{"compound": "rock-salt SnS", "system": "compare: structure", "method": "RPBE against the same structure", "energy in RPBE above the lower structure in its try's report [meV per atom]": 59}
{"compound": "YPtAl", "space_group": "P-62m", "system": "compare: structure", "method": "RPBE against the same structure", "energy in RPBE above the lower structure in its try's report [meV per atom]": 27}
{"compound": "TbRhBi", "space_group": "P63mc", "system": "compare: structure", "method": "RPBE against the same structure", "energy in RPBE above the lower structure in its try's report [meV per atom]": 47}
{"compound": "tetragonal KPbIF2", "space_group": "I4mm, No. 107", "system": "compare: structure", "method": "RPBE against the same structure", "energy in RPBE above the lower structure in its try's report [meV per atom]": 10}
{"compound": "monoclinic LiLuO2", "space_group": "P21/c, No. 14", "system": "compare: structure", "method": "RPBE against the same structure", "energy in RPBE above the lower structure in its try's report [meV per atom]": 79}
{"compound": "monoclinic Sr(OH)2·H2O", "space_group": "Pm, No. 6", "system": "compare: structure", "method": "RPBE against the same structure", "energy in RPBE above the lower structure in its try's report [meV per atom]": 12}
{"compound": "rhombohedral PtO2", "space_group": "R-3m, No. 166", "system": "compare: structure", "method": "RPBE against the same structure", "energy in RPBE above the lower structure in its try's report [meV per atom]": -59}